compound & space group & theory & result & measured \\
\hline
SrGa2Sn4 & Pm & HSE06 & density 5.56 g/cc & - \\
Y2C2Se & C2/m & r2SCAN+rVV10 & density 5.25 g/cc; energy above the convex hull of competing phases -14 meV per atom; atomization energy per atom 6.53 eV/atom; N(E$_{F}$) 0.29 per eV per atom & - \\
cesium lithium molybdate & #146 & r2SCAN+rVV10 & density 3.60 g/cc; energy above the convex hull of competing phases -8 meV per atom; atomization energy per atom 5.17 eV/atom & - \\
NaKGeF$_{6}$ & #149 & r2SCAN & density 2.89 g/cc; atomization energy per atom 4.18 eV/atom & - \\
pyrochlore-type tungsten trioxide & - & r2SCAN & density 5.73 g/cc; energy above the convex hull of competing phases 50 meV per atom; atomization energy per atom 6.39 eV/atom & WO3 (P21/c): density = 7.16 g/cm³ (specific gravity), cohesive energy = 2439.8 kJ/mol (standard enthalpy of atomisation at 298 K) \\
silver selenite & #143 & rev-vdW-DF2 & density 6.13 g/cc & Ag2SeO3 (P21/c): density = 5.93 g/cm³ (298 K) \\
BaHI & P-6m2 & r2SCAN+rVV10 & density 5.02 g/cc; energy above the convex hull of competing phases 48 meV per atom; atomization energy per atom 3.41 eV/atom & BaHI (PbClF type, P4/nmm): density = 4.8 g/cm³ (298 K) \\
GaTiO3I & R-3 & r2SCAN & density 3.77 g/cc & - \\
Pd$_{2}$LiH$_{2}$ & #71 & r2SCAN & density 7.67 g/cc; N(E$_{F}$) 0.21 per eV per atom & - \\
Be$_{3}$CuMo$_{2}$ & #63 & r2SCAN & density 7.17 g/cc; energy above the convex hull of competing phases 21 meV per atom; atomization energy per atom 4.66 eV/atom; N(E$_{F}$) 0.30 per eV per atom & - \\
ordered Hg$_{0.2}$Zn$_{0.8}$O & #15 & r2SCAN & density 6.92 g/cc; atomization energy per atom 3.41 eV/atom & - \\
MgC2 & P42/mnm & rev-vdW-DF2 & density 2.10 g/cc; energy above the convex hull of competing phases 350 meV per atom & density = 2.07 g/cm³ (tetragonal) \\
SnNaS$_{2}$ & #166 & r2SCAN & density 3.87 g/cc; energy above the convex hull of competing phases 89 meV per atom; N(E$_{F}$) 0.58 per eV per atom & - \\
RhBaH$_{2}$ & #123 & r2SCAN & density 6.88 g/cc; energy above the convex hull of competing phases 49 meV per atom; atomization energy per atom 3.54 eV/atom; N(E$_{F}$) 0.22 per eV per atom & - \\
KNi2Te3 & R-3m & r2SCAN+rVV10 & density 5.58 g/cc; energy above the convex hull of competing phases 48 meV per atom; atomization energy per atom 3.47 eV/atom & - \\
MnAgIO$_{6}$ & #146 & r2SCAN+U & density 5.26 g/cc & - \\